First-principles data

| compound | case | method | remark | Δφ (D/ε<sub>0</sub> = 2 V/nm) [mV] |
|---|---|---|---|---|
| 3-layer stack of BN in Ab Bc Ab stacking | sites labeled bottom to top, uppercase for anions, external vertical field D/ε0, upward taken as positive, frozen geometry, potential in the vacuum above minus that below, external linear potential removed | r2SCAN+rVV10 | not checked against measurements | 1234.8 |
| 3-layer stack of H-MoTe2 in AbA BcB CaC stacking | sites labeled bottom to top, uppercase for anions, external vertical field D/ε0, upward taken as positive, frozen geometry, potential in the vacuum above minus that below, external linear potential removed | rev-vdW-DF2 | not checked against measurements | 3720.6 |
| an α-In2Se3-type monolayer of In2S3 in its polar form | the polar form is taken with its fourfold metal below and sixfold above, in an applied vertical field D/ε0, positive upward, atoms held fixed, steps are vacuum above minus below, without the applied field's own drop | DFT (PBEsol) | not checked against measurements | 59.1 |
| antiparallel ZrSe<sub>2</sub> homobilayer with the stacking sequence AbC AcB | sites labeled bottom to top, uppercase for anions, external vertical field D/ε0, upward taken as positive, frozen geometry, potential in the vacuum above minus that below, external linear potential removed | r2SCAN+rVV10 | not checked against measurements | 2131.8 |
| α-In2Se3-type monolayer of Ga2Se3 in its polar form | the polar form is taken with its fourfold metal below and sixfold above, in an applied vertical field D/ε0, positive upward, atoms held fixed, steps are vacuum above minus below, without the applied field's own drop | DFT (PBEsol) | not checked against measurements | 461.7 |
| van der Waals stack of 4 WS<sub>2</sub> monolayers arranged as AbA/BcB/AbA/BcB | sites labeled bottom to top, uppercase for anions, external vertical field D/ε0, upward taken as positive, frozen geometry, potential in the vacuum above minus that below, external linear potential removed | DFT (LDA) | not checked against measurements | 4041.5 |
| 3-layer MoSe<sub>2</sub> with AbA BcB CaC stacking | sites labeled bottom to top, uppercase for anions, external vertical field D/ε0, upward taken as positive, frozen geometry, potential in the vacuum above minus that below, external linear potential removed | rev-vdW-DF2 | not checked against measurements | 3296.7 |
| 3-layer stack of InSe in AbbA CaaC AbbA stacking | sites labeled bottom to top, uppercase for anions, external vertical field D/ε0, upward taken as positive, frozen geometry, potential in the vacuum above minus that below, external linear potential removed | DFT (LDA) | not checked against measurements | 4382.9 |